Computed values

1. SnPdCa3O6 (C2/c, monoclinic): r2SCAN+rVV10 enthalpy of formation -2.4 eV per atom
2. Be2GeSiBN5 (C2, monoclinic), (21-1)-oriented surface: DFT-r2SCAN (remark: may be polar) surface energy per unit area 2.5 J/m²